Calculated properties

r2SCAN run on Zr3NiGa3 in C2/m finished: interband ε2 (3 eV) = 12, interband ε2 (5 eV) = 9.7
r2SCAN run on Sm3GaC in Pm-3m finished: interband ε2 (3 eV) = 11, interband ε2 (5 eV) = 6.4
r2SCAN run on Mg2ZrZn6 in P6/mmm finished: interband ε2 (0.5 eV) = 89, interband ε2 (0.75 eV) = 54, interband ε2 (1 eV) = 46, interband ε2 (1.25 eV) = 35, interband ε2 (1.5 eV) = 27, interband ε2 (2 eV) = 18
r2SCAN run on MgPtZn11 in C2/m finished: interband ε2 (0.5 eV) = 105, interband ε2 (0.75 eV) = 86, interband ε2 (1 eV) = 68, interband ε2 (1.25 eV) = 49, interband ε2 (1.5 eV) = 37, interband ε2 (2 eV) = 26
r2SCAN run on IrZnGa4 in I4/mcm finished: interband ε2 (3 eV) = 18, interband ε2 (5 eV) = 10
r2SCAN run on Zr6Rh5Cu in Immm finished: interband ε2 (0.5 eV) = 100, interband ε2 (0.75 eV) = 48, interband ε2 (1 eV) = 30, interband ε2 (1.25 eV) = 22, interband ε2 (1.5 eV) = 17, interband ε2 (2 eV) = 9.4
r2SCAN run on IrAuB in Fddd finished: interband ε2 (0.5 eV) = 62, interband ε2 (0.75 eV) = 36, interband ε2 (1 eV) = 23, interband ε2 (1.25 eV) = 21, interband ε2 (1.5 eV) = 21, interband ε2 (2 eV) = 22
r2SCAN run on ErRh2Si2 in I4/mmm finished: interband ε2 (0.5 eV) = 42, interband ε2 (0.75 eV) = 37, interband ε2 (1 eV) = 37, interband ε2 (1.25 eV) = 25, interband ε2 (1.5 eV) = 21, interband ε2 (2 eV) = 17
r2SCAN run on LaYRhPd in F-43m finished: interband ε2 (3 eV) = 11, interband ε2 (5 eV) = 8.0
r2SCAN run on La3CuAl3Ge2 in P-62m finished: interband ε2 (0.5 eV) = 25, interband ε2 (0.75 eV) = 15, interband ε2 (1 eV) = 27, interband ε2 (1.25 eV) = 42, interband ε2 (1.5 eV) = 29, interband ε2 (2 eV) = 30
r2SCAN run on Sr2ScNi3As4 in P-4m2 finished: interband ε2 (0.5 eV) = 47, interband ε2 (0.75 eV) = 18, interband ε2 (1 eV) = 12, interband ε2 (1.25 eV) = 9.3, interband ε2 (1.5 eV) = 9.0, interband ε2 (2 eV) = 10
r2SCAN run on MgPt6Al5 in C2/m finished: interband ε2 (0.5 eV) = 49, interband ε2 (0.75 eV) = 35, interband ε2 (1 eV) = 21, interband ε2 (1.25 eV) = 15, interband ε2 (1.5 eV) = 12, interband ε2 (2 eV) = 13
r2SCAN run on Sc2IrSi in Amm2 finished: interband ε2 (3 eV) = 11, interband ε2 (5 eV) = 6.5
r2SCAN run on Zr4GaC3 in P63/mmc finished: interband ε2 (3 eV) = 11, interband ε2 (5 eV) = 9.2
r2SCAN run on Zr4CO in P2/m finished: interband ε2 (0.5 eV) = 39, interband ε2 (0.75 eV) = 29, interband ε2 (1 eV) = 26, interband ε2 (1.25 eV) = 22, interband ε2 (1.5 eV) = 18, interband ε2 (2 eV) = 16
r2SCAN run on Ti3TaC2N2 in R-3m finished: interband ε2 (3 eV) = 6.3, interband ε2 (5 eV) = 9.8